{"compound": "Pt(111) (clean surface)", "system": "surface Pt atom (bonded to 9 Pt, and to O of the adsorbate; level with the adsorbate-free surface's top heavy atom) beside intact adsorbed hexafluoroacetylacetone (enol), at a coverage of 0.94/nm²", "method": "r2SCAN on r2SCAN+rVV10 geometries", "atoms-in-molecules (AIM) charge on Pt in the ground state [e]": 0.18, "Pt Bader charge (core-hole state, incl. hole charge) [e]": 0.19}
{"compound": "hexagonal tantalum(III) nitride (TaN)", "space_group": "P-6m2", "system": "Pt_N defect", "method": "r2SCAN", "q_Bader(Pt) [e]": -1.22, "local magnetic moment on Pt [Bohr magnetons]": 0, "Ω_rel [Å3]": 18.0, "nearest Pt–Ta separation [Å]": 2.41, "nearest Pt–N separation [Å]": 2.96}
{"compound": "hexagonal dipalladium silicide (Pd2Si)", "space_group": "P-62m", "system": "vacancy-assisted Pt migration, on the Pd sublattice, in a pair with one Pd vacancy", "method": "r2SCAN", "QTAIM charge of Pt in the ground-state configuration [e]": -1.27, "magnetic moment of Pt in the lowest-energy state [Bohr magnetons]": 0, "defect-induced volume change upon relaxation, lowest-energy state [Å3]": -5.3, "nearest platinum-silicon separation in the lowest-energy state [Å]": 2.37, "nearest platinum-palladium separation in the lowest-energy state [Å]": 2.85}
{"compound": "excess Pt atom in non-crystalline W4N", "system": "starting positions at the largest voids, after relaxation, mean over sites", "method": "r2SCAN", "remark": "a learned potential made the glass", "Q_B(Pt), relaxed site [e]": -1.32, "volume enclosed by the zero-flux surfaces around Pt at its equilibrium site [Å3]": 19.0, "magnetic moment of Pt at rest [Bohr magnetons]": 0, "shortest Pt–X distance (X = any atom), relaxed geometry [Å]": 2.53}
{"compound": "Ta4N5", "space_group": "I4/m", "system": "Pt on N's site, the lowest of the inequivalent sites", "method": "r2SCAN", "q_Bader(Pt) [e]": -0.86, "local magnetic moment on Pt [Bohr magnetons]": 0, "Ω_rel [Å3]": 8.5, "nearest Pt–N separation [Å]": 2.46, "nearest Pt–Ta separation [Å]": 2.56}
{"compound": "tetragonal dimolybdenum nitride (Mo2N)", "space_group": "I4_1/amd", "system": "Pt_Mo defect", "method": "r2SCAN", "q_Bader(Pt) [e]": -0.61, "local magnetic moment on Pt [Bohr magnetons]": 0, "Ω_rel [Å3]": 4.7, "nearest Pt–N separation [Å]": 2.35, "nearest Pt–Mo separation [Å]": 2.63}
{"compound": "an extra Pt atom in organosilicate glass (SiCOH) with CH2 as a quarter of its bridges", "system": "charge +1, mean over cells' lowest sites", "method": "r2SCAN", "remark": "the glass is a bond-switching model", "QTAIM charge of Pt [e]": -0.29, "total spin moment of the cell [Bohr magnetons]": 1}